compound  space group  system  functional  remark  result
N on O's site in amorphous InGaZnO4  -  at an O site originally bonded to Zn at 1.92 Å, Zn at 1.95 Å, In at 2.09 Å, Zn at 2.22 Å, Fermi level at the conduction band minimum, against ½N2 and ½O2  DD-PBE0  a learned potential made the glass; not checked against measurements, and a related check on crystals missed; one site in one model  E^f (q = +1) 6.11 eV; E^f (q = -1) 3.78 eV
MoS2 monolayer with Cl on 11.5 S sites per nm²  -  1.40 nm² cell  r2SCAN+rVV10  -  ΔE_vac vs. the unmodified surface (referenced to the potential deep in the slab) -1.21 eV
short-circuited metal-insulator-metal stack (metal: Ni(111), insulator: wurtzite Al0.75Sc0.25N(0001))  -  8 cation planes thick, ordered alloy with zigzag chains of the rarer cation, fcc Ni strained to fit the film, abrupt single-domain model  RPBE on r2SCAN+rVV10 geometries  the same calculation in r2SCAN+rVV10 missed its lab check; includes any change in the interface's bonding  ferroelectric modulation of the electron barrier height (polarisation away from minus towards the electrode) -0.29 eV
reaction Ir(C2H4)2Cp(g) + 9/2 N2H4(g) → Ir(s) + 9 HCN(g) + 11 H2(g)  -  -  r2SCAN+rVV10//rev-vdW-DF2  this method missed its lab check, putting depositions too far uphill  ΔE_elec of reaction 11.11 eV; reaction Gibbs energy at 200 °C with all gaseous species at partial pressures of 1 bar -1.42 eV; reaction Gibbs energy at 300 °C with all gaseous species at partial pressures of 1 bar -3.42 eV; reaction Gibbs energy at 400 °C with all gaseous species at partial pressures of 1 bar -5.45 eV
oxygen vacancy in 5:1:6 amorphous In-Ga-Zn oxide (In:Ga:Zn cation ratio)  -  162-atom sample no. 4  HISS  a learned potential made the glass; not checked against measurements; corrected for the glass's own relaxation  (+2/0) charge transition level below the conduction band minimum, between the most stable site of each charge state -0.04 eV
single gas-phase pair of neutral Cr and I atoms  -  lowest electronic state found, the interaction energy over the bare nuclei's repulsion  scalar-relativistic r2SCAN  not checked against measurements  screening function at r = 0.7 Å 0.0246; screening function at r = 0.8 Å 0.0176; screening function at r = 0.9 Å 0.0130; screening function at r = 1 Å 0.00950; screening function at r = 1.1 Å 0.00685; screening function at r = 1.2 Å 0.00493
reaction Cu(hfac)(vtms)* → Cu(vtms)* + hfac* on Al-terminated θ-CuAl2(001) precovered with 21.9 Cu per nm²  -  1.83 nm² cell, hfac: hexafluoroacetylacetonate, vtms: vinyltrimethylsilane, SiC5H12  r2SCAN+rVV10//rev-vdW-DF2  the same calculation in rev-vdW-DF2 missed its lab check on clean surfaces' barriers; the saddle has no imaginary mode on a rigid slab; the surface itself rearranges; counts from the reactant's rearranged layer; the layer is metastable  transition-state level on the energy profile, with the gas-phase reactant as zero -2.76 eV
amorphous In-Zn oxide (In:Zn = 1:3)  -  O atom (neighbours Zn at 1.95 Å (which has 5 O), Zn at 1.96 Å (4 O), Zn at 1.97 Å (5 O), Zn at 1.97 Å (4 O)), defect-free, quenched sample 2  r2SCAN ΔSCF  not checked against measurements; a learned potential made the glass  O 1s core-level shift (CLS) from the mean O binding energy in the pristine film 0.14 eV
gas-phase ion-pair dissociation e⁻ + SiO(OH) → Si(OH)⁺ + O⁻ + e⁻  -  -  PBE0-D3(BJ)//ωB97X-D3(BJ)  not checked against measurements  0 K thermochemical threshold energy 10.99 eV
hydrogen-occupied oxygen vacancy (one H) in a-In-Sn-Zn-O, metal atomic ratio In:Sn:Zn = 3:1:2  -  charge -1, with H bonded to Zn at 1.59 Å, In at 2.04 Å, and 2.50 Å from the nearest O  r²SCAN  a learned potential made the glass; this method's wavenumbers just missed their lab check  ω_max of H (harmonic) 1562 1/cm; Bader atomic charge of H -0.42 e
Ge(100)-p(2×2) (clean, buckled dimers)  -  Cl atom (bonded to Ge of the surface) of reacted SiCl4 (split into Cl3Si (on Ge) and Cl (on Ge)), coverage 0.78 per nm²  r2SCAN ΔSCF on r2SCAN+rVV10 geometries  not checked against measurements; other products may be lower  Cl 2p3/2 CLS vs. Si-bonded Cl in gas-phase SiCl4 -3.64 eV; initial-state term of ΔE_B(Cl 2p3/2) relative to Cl attached to Si in SiCl4 gas -1.23 eV; electronic relaxation part of the chlorine 2p3/2 XPS shift, referenced to Cl attached to Si in SiCl4 vapour -2.41 eV
hydroxylated rutile SnO2(110) with 4.7 terminal and 4.7 bridging OH groups per nm²  -  reaction OH* + MeSO3H → O3SMe* + H2O (surface group's replacement), 1.29 nm² cell  HSE06-D3(BJ)//r2SCAN+rVV10  not checked against measurements; sensitive to the slab's thickness  ΔE_ads before reaction (negative if bound) -0.95 eV; E_rxn (separated products vs. separated reactants) -0.78 eV; reaction energy at the most stable site found, from separated reactants to separated products -0.91 eV; pre-desorption reaction energy, from separated reactants to adsorbed products -1.42 eV; energy needed to release the adsorbed product into the gas phase 0.64 eV
CH2NH dissociation into CH2 and NH on the Si-terminated (011) surface of IrSi (lattice axes b < a < c)  -  -  r2SCAN+rVV10//rev-vdW-DF2  not checked against measurements  reaction energy E_rxn, non-interacting separate adsorbates 0.32 eV
decomposition CH3* → CH2* + H* over Al-terminated γ-TiAl(110)  -  -  rev-vdW-DF2  this method missed its lab check  forward barrier E_a,fwd, referenced to the adsorbed reactant 0.91 eV
gaseous BiMe2(OSiMe3)  -  -  PBE0-D3(BJ)  -  dipole moment of the molecule, μ 1.99 D; energy of the highest occupied molecular orbital -6.77 eV; calculated HOMO-LUMO energy gap 6.00 eV; ZPE correction to the electronic energy 488.8 kJ mol⁻¹; standard entropy S° at 298 K 526 J/(mol K); harmonic frequency of the mode with the highest IR intensity 951 1/cm
clean Co(0001)  -  reaction MoOCl4 → MoCl4* + O*, 0.84 nm² cell, gas at 10 Pa  transition-state theory on rev-vdW-DF2//r2SCAN+rVV10  this method missed its lab check on sticking probabilities; other bonds change too; the adsorbed molecule has a nearly broken bond; the path was followed in a higher electronic state; with estimated vibrations  common logarithm of the forward reaction rate coefficient (per second, from the adsorbed state) at 250 °C 5.8
AlH(CH3O)* → AlH* + CH3O* on Al-terminated Al3Ta(110)  -  -  optB88-vdW//rev-vdW-DF2  the same calculation in rev-vdW-DF2 missed its lab check; the saddle has no imaginary mode on a rigid slab; the top lies below the separated reactants or products  forward barrier E_a,fwd, referenced to the adsorbed reactant 0.61 eV
CH3CH(CH3)NCHCH* dissociation into CH3CH(CH3)N* and C2H2* on the Ni/Si-terminated NiSi(111) surface  -  -  optB88-vdW//rev-vdW-DF2  the same calculation in rev-vdW-DF2 missed its lab check; the surface itself rearranges  forward barrier E_a,fwd, referenced to the adsorbed reactant 1.35 eV
orthorhombic antipolar ZrO2 (space group No. 61, Pbca) containing aluminum on 6.25% of its cation sites and charge-balancing oxygen vacancies on 1.56% of its O sites  -  clamped to the polar phase's (111) plane at -1% biaxial strain, in its own lowest orientation, one quasi-random Zr30Al2O63 cell  DFT-LDA  not checked against measurements  min(a_pc, b_pc, c_pc) 4.981 Å; intermediate pseudocubic lattice parameter 5.016 Å; maximum pseudocubic lattice parameter 5.158 Å
hexafluoroacetylacetone (enol) adsorbed on chlorinated rutile TiO2(110), with 2.6 terminal Cl and 2.6 bridging Cl per nm²  -  coverage 0.87 per nm², intact  rev-vdW-DF2//r2SCAN+rVV10  not checked against measurements; depends on the slab's thickness  E_ads (negative for stable adsorption) -0.89 eV
Mo-rich antiphase boundary on (0 0 1) with displacement vector 1/3[0 0 -1] in C11b MoSi2  -  -  PBEsol + Landauer transport  the same calculation in r2SCAN missed its lab check on pure metals' clean boundaries; sensitive to the cell, as the crystal has few channels  RA product 15.6 fΩ m²; average reflection probability R 68.4 %; areal Landauer conductance 0.04396 ×10¹⁵ S/m²
otherwise clean Ge0.875Sn0.125(001)-(2×1) strained to the Ge lattice constant (−1.9%)  -  reaction Cl* + H* → HCl(g) (recombinative desorption) at the two atoms of one dimer (Ge-Cl and Ge-H), 2.56 nm² cell  transition-state theory on rev-vdW-DF2//r2SCAN+rVV10  r2SCAN+rVV10 missed its lab check on barriers; one random arrangement of the alloy; the products lie above the transition state  decadic logarithm of the kinetic constant for passing over the barrier, k in s⁻¹, at 300 °C 1.6; decadic logarithm of the kinetic constant for passing over the barrier, k in s⁻¹, at 400 °C 3.3; decadic logarithm of the kinetic constant for passing over the barrier, k in s⁻¹, at 500 °C 4.6
amorphous mixed oxide of indium, gallium and zinc in the atomic proportions 1:3:2  -  O atom (neighbours Ga at 1.82 Å (which has 4 O), Ga at 1.87 Å (5 O), Zn at 2.01 Å (5 O); 3.31 Å from the defect) at an O vacancy (charge +2; the missing O was bonded to 1 In, 1 Ga and 1 Zn; nearest metals In at 2.4 Å, Zn at 2.4 Å, Ga at 3.2 Å, Ga at 3.3 Å and In at 3.4 Å)  r2SCAN ΔSCF  not checked against measurements; a learned potential made the glass; includes a lasting rearrangement of the glass; without the cell's charged background, about 0.2 eV higher per unit of positive charge  O 1s core-level shift (CLS) from the mean O binding energy in the pristine film -0.49 eV
BPSG oxide with atomic ratios B/Si = 3/14 and P/Si = 2/14 (simulation cell Si28B6P4O75)  -  reaction P=O + HF → P(F)-OH of one molecule with one P=O bond, at one 1.46 Å bond picked for a low transition state and for a low product, with the attacked P bonded to 4 O, and the double bond's O to 1 P  PBE0-D3(BJ) on r2SCAN+rVV10 geometries  barely checked against measurements; the glass is a bond-switching model; other bonds change too; probably about 0.2 eV too low, to judge by coupled cluster on molecules; the highest of 2 saddles  transition-state energy relative to the gas-phase molecule and pristine glass 0.19 eV; reaction barrier measured from the molecule's most stable state beside the bond 0.58 eV
gaseous WCl5(OMe2)⁻  -  triplet, anion of: pentachloro(dimethyl ether)tungsten  ωB97X-D3(BJ)  -  Hirshfeld charge q(W) 0.35 e; least positive Hirshfeld partial charge among the chlorine atoms -0.34 e; max. Hirshfeld charge on one Cl atom -0.22 e; Hirshfeld charge on the dimethyl ether ligand 0.09 e; Hirshfeld spin density on W 1.57; lowest Hirshfeld spin population among the chlorine atoms 0.06
initially bare Cu(111), after adsorbing 6.1 H per nm²  -  reaction 1/2 H2(g) → H(surface), 0.66 nm² cell  rev-vdW-DF2//r2SCAN+rVV10  r2SCAN+rVV10 missed its lab check  cumulative average reaction energy up to this coverage, starting from zero -0.21 eV; mean reaction energy between 4.6 nm⁻² and this coverage -0.23 eV
O2Zr  Pca2_1  calcium on the zirconium site, with the pure elements as reservoirs  HSE  a hybrid suits this metal reservoir poorly; not checked against measurements  defect formation energy with E_F halfway between the VBM and CBM 3.33 eV; thermodynamically stable charge state at E_F = E_VBM + E_g/2 -2 e; formation energy at the VBM for charge state 0 6.58 eV; formation energy at the VBM for charge state -2 8.86 eV
GaN (P63mc) with Ge on 2.08% of the N sites (9.2×10²⁰ cm⁻³)  -  periodic array of neutral dopants, at the undoped r2SCAN lattice, no spin-orbit coupling  TASK on r2SCAN geometries  not checked against measurements; the valence band edge is ill-defined  calculated mean energy of the minority-spin Ge p level in the gap (above the valence band edge) 1.06 eV; calculated bottom of the minority-spin Ge p level in the gap (above the valence band edge) 0.83 eV; calculated top of the minority-spin Ge p level in the gap (above the valence band edge) 1.22 eV; filling of the minority-spin Ge p level in the gap 67 %; share on Ge of the minority-spin Ge p level in the gap 30 %
Al  Fm-3m  Sn migration by the vacancy mechanism, path: the lowest for long-range travel, on Al's site, paired with a vacancy of Al  RPBE  -  E_m 0.69 eV
amorphous mixed oxide of indium, gallium and zinc in the atomic proportions 3:1:2  -  O atom (neighbours Ga at 1.82 Å (which has 4 O), In at 2.12 Å (5 O), In at 2.20 Å (6 O); 3.98 Å from the defect) at interstitial H (charge -1; as H on metal; nearest metals In at 1.8 Å, In at 2.0 Å, In at 2.8 Å, In at 3.0 Å and In at 3.4 Å)  LAK ΔSCF on r2SCAN geometries  not checked against measurements; a learned potential made the glass; usually not the lowest form at this charge; includes a lasting rearrangement of the glass; without the cell's charged background, about 0.2 eV higher per unit of positive charge  O 1s core-level shift (CLS) from the mean O binding energy in the pristine film 0.07 eV
In- and Nb-codoped o-Hf0.5Zr0.5O2 (Pca2₁), In at 12.5% and Nb at 12.5% of the cation sublattice  -  stress-free, one quasi-random Hf12Zr12In4Nb4O64 cell, uniform polarization reversal through the tetragonal structure  r²SCAN  the same calculation in r2SCAN+rVV10 missed its lab check; real films switch at far lower fields  ideal coercive field from the steepest point of the switching energy profile, forward 8.1 MV/cm; intrinsic switching field from the maximum slope of the energy path, backward 12.5 MV/cm
amorphous Al2O3 with 7.2×10¹⁴ OH/cm²  -  H2 adsorbed on a full inhibitor layer of butylphosphonic acid (bound by BuPO3H2 + OH* → PC4H10O3* + H2O; 5.4 per nm²), 1.11 nm² cell  transition-state theory on rev-vdW-DF2//r2SCAN+rVV10  r2SCAN+rVV10 missed its lab check on layers' densities and losses; one patch of a glass that a learned potential made; the reference surface relaxed to a lower form; the slab has a lower form  log10(k_des/s⁻¹) for molecular desorption at 150 °C 12.8; log10(k_des/s⁻¹) for molecular desorption at 250 °C 12.8; log10(k_des/s⁻¹) for molecular desorption at 350 °C 12.8; log10(k_des/s⁻¹) for molecular desorption at 450 °C 12.7